DFT results

hexagonal KZn(SO4)F in P63 by r²SCAN -> highest Γ-point phonon frequency without LO–TO splitting 1261 cm⁻¹, frequency of the most intense IR-active mode 1039 cm⁻¹, IR intensity ratio I_max/ΣI 57 %, band strength A of the most intense infrared absorption 1830 km/mol per formula unit, volume-normalized sum of all IR mode intensities 26.38 km/mol per Å³
Li5Ca in P6/mmm by r²SCAN -> highest Γ-point phonon frequency without LO–TO splitting 375 cm⁻¹, lowest optical phonon frequency -37 cm⁻¹
cubic TaCr3H8 in Pm-3m by r²SCAN -> highest Γ-point phonon frequency without LO–TO splitting 1444 cm⁻¹, lowest optical phonon frequency 145 cm⁻¹, H vibrational wavenumber (in phase with its own images) 1122 cm⁻¹
Na2Zn2AsP in P-6m2 by PBEsol -> highest Γ-point phonon frequency without LO–TO splitting 311 cm⁻¹
trigonal K2ZnSnAs2 in P3m1 by r²SCAN -> highest Γ-point phonon frequency without LO–TO splitting 251 cm⁻¹, Raman scattering efficiency of the strongest peak above 50 cm⁻¹ 2080.4 10⁻⁹ per cm and steradian, total Raman dS/dΩ (non-LO modes with ω > 50 cm⁻¹) 5916.0 10⁻⁹ per cm and steradian, area of the most intense Raman band as a percentage of the total spectral area 35 %
trigonal Li5Cu2Si2 in P-3m1 by r²SCAN -> highest Γ-point phonon frequency without LO–TO splitting 457 cm⁻¹, lowest optical phonon frequency 85 cm⁻¹, r.m.s. frequency √⟨ω²⟩ of the vibrational modes 303 cm⁻¹
hexagonal ScBr3 (scandium bromide) in P63/mcm by r2SCAN+rVV10 -> highest Γ-point phonon frequency without LO–TO splitting 359 cm⁻¹, wavenumber of the most intense Raman band in the 120–400 cm⁻¹ region 191 cm⁻¹, Raman scattering efficiency of the strongest peak in the 120–400 cm⁻¹ range 382.0 10⁻⁹ per cm and steradian, combined scattering efficiency of all Raman peaks from 120 to 400 cm⁻¹ (longitudinal optical phonons omitted) 537.7 10⁻⁹ per cm and steradian, Raman area ratio A_peak/A_total (strongest peak within 120–400 cm⁻¹ over full spectrum) 54 %
tetragonal Sc2V3Si4 in P41212 by r²SCAN -> highest Γ-point phonon frequency without LO–TO splitting 463 cm⁻¹, lowest optical phonon frequency 109 cm⁻¹, Sc vibrational wavenumber (in phase with its own images) 254 cm⁻¹
cubic MgIn2Cl4 in Fd-3m by r²SCAN -> highest Γ-point phonon frequency without LO–TO splitting 336 cm⁻¹, frequency of the most intense IR-active mode 321 cm⁻¹, IR intensity ratio I_max/ΣI 64 %, band strength A of the most intense infrared absorption 980 km/mol per formula unit, volume-normalized sum of all IR mode intensities 6.91 km/mol per Å³
orthorhombic LiY2Sn6 in Cmmm by r²SCAN -> highest Γ-point phonon frequency without LO–TO splitting 425 cm⁻¹, lowest optical phonon frequency 33 cm⁻¹, Y vibrational wavenumber (in phase with its own images) 126 cm⁻¹
SrCaLaH7 in P3m1 by r²SCAN -> highest Γ-point phonon frequency without LO–TO splitting 1138 cm⁻¹, frequency of the most intense IR-active mode 561 cm⁻¹, IR intensity ratio I_max/ΣI 36 %, band strength A of the most intense infrared absorption 8896 km/mol per formula unit, volume-normalized sum of all IR mode intensities 186.30 km/mol per Å³
VH2 in I4/mmm by r²SCAN -> highest Γ-point phonon frequency without LO–TO splitting 1331 cm⁻¹, lowest optical phonon frequency 1084 cm⁻¹, H vibrational wavenumber (in phase with its own images) 1202 cm⁻¹
K2CdP2O7 in C2/c by r²SCAN -> highest Γ-point phonon frequency without LO–TO splitting 1160 cm⁻¹, wavenumber of the most intense Raman band in the 120–400 cm⁻¹ region 258 cm⁻¹, Raman scattering efficiency of the strongest peak in the 120–400 cm⁻¹ range 25.5 10⁻⁹ per cm and steradian, combined scattering efficiency of all Raman peaks from 120 to 400 cm⁻¹ (longitudinal optical phonons omitted) 39.9 10⁻⁹ per cm and steradian, Raman area ratio A_peak/A_total (strongest peak within 120–400 cm⁻¹ over full spectrum) 17 %
tetragonal LaZn2Sn2 in I4/mmm by r²SCAN -> highest Γ-point phonon frequency without LO–TO splitting 239 cm⁻¹, lowest optical phonon frequency 65 cm⁻¹, La vibrational wavenumber (in phase with its own images) 66 cm⁻¹
tetragonal RbPb2Cl5 in I4/mcm by r2SCAN+rVV10 -> highest Γ-point phonon frequency without LO–TO splitting 220 cm⁻¹, position of the strongest Raman peak 208 cm⁻¹, Raman scattering efficiency of the strongest peak above 50 cm⁻¹ 364.0 10⁻⁹ per cm and steradian, total Raman dS/dΩ (non-LO modes with ω > 50 cm⁻¹) 890.5 10⁻⁹ per cm and steradian, contribution of the strongest Raman mode to the total peak area above 50 cm⁻¹ (without longitudinal optical modes) 41 %
orthorhombic PdBr2 (palladium(II) bromide) in Pnnm by r2SCAN+rVV10 -> highest Γ-point phonon frequency without LO–TO splitting 255 cm⁻¹, position of the strongest Raman peak 194 cm⁻¹, Raman scattering efficiency of the strongest peak above 50 cm⁻¹ 11673.4 10⁻⁹ per cm and steradian, total Raman dS/dΩ (non-LO modes with ω > 50 cm⁻¹) 18260.7 10⁻⁹ per cm and steradian, contribution of the strongest Raman mode to the total peak area above 50 cm⁻¹ (without longitudinal optical modes) 64 %
orthorhombic LaTiO3F in Pnma by r²SCAN -> highest Γ-point phonon frequency without LO–TO splitting 868 cm⁻¹, Raman scattering efficiency of the strongest peak in the 120–400 cm⁻¹ range 136.5 10⁻⁹ per cm and steradian, combined scattering efficiency of all Raman peaks from 120 to 400 cm⁻¹ (longitudinal optical phonons omitted) 722.8 10⁻⁹ per cm and steradian, Raman area ratio A_peak/A_total (strongest peak within 120–400 cm⁻¹ over full spectrum) 10 %
tetragonal TaVH4 in P4/mmm by r²SCAN -> highest Γ-point phonon frequency without LO–TO splitting 1392 cm⁻¹, lowest optical phonon frequency 168 cm⁻¹, H vibrational wavenumber (in phase with its own images) 1259 cm⁻¹
orthorhombic K2BrClF2 in Cmcm by r2SCAN+rVV10 -> highest Γ-point phonon frequency without LO–TO splitting 343 cm⁻¹, wavenumber of the most intense Raman band in the 120–400 cm⁻¹ region 343 cm⁻¹, Raman scattering efficiency of the strongest peak in the 120–400 cm⁻¹ range 699.5 10⁻⁹ per cm and steradian, combined scattering efficiency of all Raman peaks from 120 to 400 cm⁻¹ (longitudinal optical phonons omitted) 1031.6 10⁻⁹ per cm and steradian, Raman area ratio A_peak/A_total (strongest peak within 120–400 cm⁻¹ over full spectrum) 51 %
orthorhombic TiOF (titanium(III) oxyfluoride) in Pmn21 by r²SCAN -> highest Γ-point phonon frequency without LO–TO splitting 678 cm⁻¹, lowest optical phonon frequency 109 cm⁻¹, r.m.s. frequency √⟨ω²⟩ of the vibrational modes 342 cm⁻¹
orthorhombic Cs3KTe2 in Cmcm by r²SCAN -> highest Γ-point phonon frequency without LO–TO splitting 163 cm⁻¹
tetragonal YPt2B2C (yttrium platinum borocarbide) in I4/mmm by r²SCAN -> highest Γ-point phonon frequency without LO–TO splitting 1362 cm⁻¹, lowest optical phonon frequency 59 cm⁻¹, Y vibrational wavenumber (in phase with its own images) 112 cm⁻¹
Li2MgSi in R-3m by r²SCAN -> highest Γ-point phonon frequency without LO–TO splitting 406 cm⁻¹, lowest optical phonon frequency 62 cm⁻¹, r.m.s. frequency √⟨ω²⟩ of the vibrational modes 258 cm⁻¹
Li2MoO3(TeO3) in P-3 by r2SCAN+rVV10 -> highest Γ-point phonon frequency without LO–TO splitting 935 cm⁻¹, Raman scattering efficiency of the strongest peak in the 120–400 cm⁻¹ range 133.5 10⁻⁹ per cm and steradian, combined scattering efficiency of all Raman peaks from 120 to 400 cm⁻¹ (longitudinal optical phonons omitted) 589.8 10⁻⁹ per cm and steradian, Raman area ratio A_peak/A_total (strongest peak within 120–400 cm⁻¹ over full spectrum) 7 %